Simulation summary

Crystal, Case, Functional, Remark, Result
low-cristobalite SiO2(101) (single-silanol coverage: 4.9 nm⁻²), "band of the antisymmetric Si-O stretch of O bonded to two Si (one mode per cell) at the reacting site before the step O-SiMe3* + AlMe2(OiPr) → O-AlMe(OiPr)* + SiMe4 (earlier: SiMe3(NMe2) binds at O-H and loses NMe2 as HNMe2), 1.6 nm² cell", r²SCAN+rVV10, -, avg. bond length (stretching bonds) 1.626 angstrom; longitudinal Cartesian force constant between the bonded atoms 25.6 eV/Å²
O-precovered Ir(211) (9.1 O per nm²) with adsorbed OH, 1.09 nm² cell, rev-vdW-DF2, "the layer rearranges into a higher form than its reference, and a lower one may exist; the layer has a lower arrangement that the search missed; the search may have missed a lower arrangement of the layer", net charge of the adsorbed species by Bader analysis -0.33 e; ΔWF on adsorption -0.22 eV; top harmonic vibrational frequency of the adsorbed species 3539 cm⁻¹
baddeleyite (ZrO2), "La-Nb pair (La_Zr–Nb_Zr), in its lowest form at each charge", HSE06, not checked against measurements, "relaxation volume in charge state 0 10.0 Å3; formation energy sensitivity to equibiaxial tensile strain in the (001) plane for the defect with charge 0, ∂E_form/∂ε -146 meV/%; strain coefficient of the formation energy for uniaxial stress along [100], tension positive, charge state q = 0 -52 meV/%"
fluorinated β-Ga2O3(010) with 11.6×10¹⁴ F/cm², "ligand transfer F* + SiCl2(CH3)2 → Cl* + SiFCl(CH3)2, which hands Cl to a top Ga atom (originally bonded to 3 F and 2 O), 1.37 nm² cell", r²SCAN+rVV10, "not checked against measurements; the surface is metastable, as it has a lower form", energy of the lowest-energy bound state located relative to the separated reactants -1.96 eV
uncovered (0001) face of ruthenium, "band of the W-Cl stretch of Cl bonded to W (one mode per cell) at the reacting site before the step WCl4* → WCl3* + Cl* (earlier: WCl5 dissociates at its bond to Cl), 1.0 nm² cell", rev-vdW-DF2, "not checked against measurements; other bonds also changed, which the equation doesn't show", per-cell infrared absorption intensity for light polarized normal to the surface 25 km/mol
amorphous gallium-zinc oxide (1:2 Ga:Zn), "O atom (bonded to 1 Ga and 3 Zn; 3.13 Å from the defect) at an O vacancy holding two H (charge +2; as one H on metal and a hydroxyl; the missing O was bonded to 1 Ga and 3 Zn; nearest metals Ga at 1.7 Å, Zn at 2.1 Å, Zn at 2.3 Å, Zn at 2.9 Å and Ga at 3.4 Å)", r2SCAN, such values missed their lab check; a learned potential made the glass, oxygen-17 quadrupolar coupling C_Q -2.02 MHz; electric-field-gradient (EFG) asymmetry η 0.62
splitting of the Ge-Ge bond by HF under aqueous conditions in the GeH2(GeH3)-GeH3 cluster representing germanium, "no further explicit waters, etchant at 1 mol/L, direct path with no adduct", LC-ωPBE-D3(BJ)/SMD//B3LYP-D4, this method missed its lab check; ωB97M-V's barriers for Ge and SiGe are far above those from measured etch rates, largest free energy barrier at 25 °C measured from the reactants or any preceding minimum 195.8 kJ/mol; log10(k_Eyring/s⁻¹) per bond at 25 °C with 1 mol/L etchant -21.5
SiH2I_ad on the NiSi(111) facet terminated by both Ni and Si and already bearing I adatoms at an areal density of 5.2 nm⁻², 1.16 nm² cell, RPBE//rev-vdW-DF2, the same calculation in rev-vdW-DF2 missed its lab check on clean surfaces; an adsorbed state may be short-lived, "formation energy referenced to gas-phase SiH4, HI and H2 0.48 eV; coverage-induced change in adsorption energy from the clean surface (positive if weaker) 1.64 eV"